Calculated properties

Compound & Symmetry & System & Functional & Remark & Result \\
\hline
cubic TaC & Fm$\bar{3}$m & $\mathrm{Br_{i}}$ diffusion, at rest Br takes a site of C and pushes that atom out, at the highest saddle for diffusion in three dimensions, Br next to 4 C and 4 Ta & r²SCAN & - & nearest Br–C separation 2.00 angstrom; nearest Br–Ta separation 2.32 angstrom; Br offset from the nearest ideal C position 1.47 angstrom; bromine hopping distance 1.50 angstrom \\
rutile TiO$_2$/ZrO$_2$ (101) superlattice & - & 1 and 3 cation planes in turn, stress-free, space group Pc, the ideal rutile cell's axes & GGA-PBEsol & not checked against measurements; the cell is polar, so this may be a frozen ferroelectric's response; undoped rutile TiO2 comes out much too soft & ionic polarization P$_{ion}$ (nominal charges) 9.0 μC/cm2 \\
the gas-phase protolysis Ti(CH3)Cl3 + (CH3)2NNH2 → Ti(CH3N(CH3)NH)Cl3 + CH4 & - & - & CCSD(T)//ωB97X-D3(BJ) & the same calculation in ωB97M-V missed its lab check on activation energies; its basis overbinds saddles with such heavy atoms, so the barrier is probably too low & Δ‡H at 298 K (singlet PES, referenced to separated reactants) 28.1 kJ/mol \\
OH-terminated m-HfO$_2$($\bar{1}$11) (terminal OH: 2.3 nm⁻², bridging OH: 2.3 nm⁻²) & - & Zr atom (in C4H12N2Zr; bonded to 2 N, and to 4 O of the surface) of the adsorbed product of the step O-H* + O-Zr(NMe2)3* → (O)2Zr(NMe2)2* + HNMe2 (earlier: Zr(NMe2)4 binds at O-H and loses NMe2 as HNMe2), coverage 0.76 per nm² & r2SCAN ΔSCF on r2SCAN+rVV10 geometries & not checked against measurements; the product may have lower forms; less sure for a transition metal in a compound & Zr 3d5/2 core-level shift vs. Zr bonded to 4 N in gas-phase Zr(NMe2)4 0.33 eV; initial-state part of the Zr 3d5/2 shift (relative to Zr bonded to 4 N in gaseous Zr(NMe2)4) 1.06 eV; final-state (screening) part of the Zr 3d5/2 shift (relative to Zr bonded to 4 N in gaseous Zr(NMe2)4) -0.73 eV \\
α-cristobalite SiO2(101) with 4.9 single silanols per nm² & - & reaction O-Ni(acac)* + H2S → O-Ni(SH)* + Hacac (co-reactant's ligand exchange; following O-H* + Ni(acac)2 → O-Ni(acac)* + Hacac; the grafted Ni is bonded to one O and one OH of the surface), 1.63 nm² cell & rev-vdW-DF2//r2SCAN+rVV10 & r2SCAN+rVV10 missed its lab check on barriers & activation barrier from the adsorbed state 0.24 eV; apparent barrier referenced to separated reactants -0.20 eV; reverse activation energy from the adsorbed products 0.09 eV; effective energy barrier including the desorption step (largest climb from any state to any later state) 0.96 eV \\
sinoite (Si$_2$N$_2$O) & - & boron incorporated on the silicon sublattice next to an oxygen-on-nitrogen antisite, in its lowest form at each charge & HSEsol & the pair may not be bound; not checked against measurements & transition level (0/2-) above E$_v$ 5.70 eV; rate of change with pressure of E$_T$ − E$_V$ for the (0/-2) level 26 meV/GPa; ∂(E$_{CBM}$ − ε(0/-2))/∂P 33 meV/GPa \\
aqueous cleavage of the Ge-Ge bond of Ge(OGeH3)3-GeH3 (a cluster model of germanium under its native oxide) by HF & - & 3 further explicit waters, etchant at 1 mol/L, associative path & ωB97M-V/C-PCM//B3LYP-D4 & this method missed its lab check & complexation free energy at 25 °C (reactant complex minus separated reactants) 30.4 kJ/mol; Gibbs energy change at 25 °C on going from the separated reactants to transition state 1 (Ge-F formation accompanied by 2 H transfers) 61.3 kJ/mol; ΔG for forming the first intermediate, an adduct, from the separate reactants at 25 °C 50.6 kJ/mol; relative Gibbs energy of TS2 (Ge-Ge cleavage, 25 °C, separated reactants = 0) 170.5 kJ/mol; Gibbs free energy of the second intermediate (bond cleaved, new group on the central atom) relative to the separated reactants at 25 °C 163.8 kJ/mol; relative free energy of TS3 (2 H transfers, 25 °C, isolated reactants = 0) 153.2 kJ/mol \\
ZnTe & F-43m & P on Te's site, charge -1, no free-carrier scattering, 1e20 defects/cm³ & HSE06 (partly with r2SCAN force constants) + T-matrix and Boltzmann transport & the same calculation in r2SCAN missed its lab check on dopants that give free carriers; the defect's scattering is probably a little low & lattice thermal conductivity suppression (1 − κ$_L$/κ$_L$,0) at 300 K 21 %; added lattice thermal resistivity Δ(1/κ$_L$) at 300 K 15 m K/kW \\
Si-site C complexed with H in the vicinity of the interface between SiO$_2$ and basal-plane 4H-SiC & - & 1.4 Å into the 4H-SiC from interface 2, the C face, (000-1), of 4H-SiC against SiO2 & HSE & one site in one model; includes a wider rearrangement of the stack; its depth differs with its charge; not checked against measurements & hydrogen binding energy (> 0 if bound) relative to the interstitial 7.0 Å within 4H-SiC, E$_F$ at the VBM of 4H-SiC 1.27 eV \\
amorphous In-Ga-Zn oxide (In:Ga:Zn = 3:2:1) & - & O atom (bonded to 2 In and 2 Ga; 2.71 Å from the defect) at an O vacancy (charge 0; the missing O was bonded to 2 In, 1 Ga and 1 Zn; nearest metals Zn at 1.5 Å, Ga at 1.7 Å, In at 2.2 Å, In at 2.7 Å and In at 3.2 Å) & LAK on r2SCAN geometries & such values missed their lab check; a learned potential made the glass & electric quadrupole coupling constant C_Q of the O-17 nucleus -1.84 MHz \\
pristine Ta(110) & - & surface Ta atom (bonded to H and 10 Ta, and to Ru of the adsorbate; 0.1 Å above the adsorbate-free surface's top heavy atom) beside reacted Ru(EtCp)2 (split into C14H17Ru (on Ta) and H (on Ta)), coverage 0.81 per nm² & r2SCAN ΔSCF on r2SCAN+rVV10 geometries & its lab check passed, but had no case like this; other products may be lower & Ta 4f7/2 BE (vs. E$_F$, one-point calibration to experiment) 22.15 eV; ΔE$_B$(Ta 4f7/2) relative to the substrate line 0.58 eV; initial-state component of the Ta 4f7/2 binding energy shift with respect to the substrate line 0.59 eV; screening component of the substrate-referenced tantalum 4f7/2 binding-energy shift -0.01 eV \\
surface reaction Ta(CH$_3$)$_3$Cl$_2$(a) → Ta(CH$_3$)$_2$Cl$_2$(a) + CH$_3$(a) on Al-terminated Al$_3$Ta(110) with H preadsorbed at 17.2 atoms nm⁻² & - & 1.4 nm² cell & rev-vdW-DF2 & this method missed its lab check on clean surfaces' barriers; the surface itself rearranges; the layer rearranges into a higher form than its reference, and a lower one may exist; the search may have missed a lower arrangement of the layer; may include a further rebuilding of the surface; only an estimate, as no saddle converged; DFT didn't follow the whole path & activation barrier relative to the adsorbed reactant 0.98 eV \\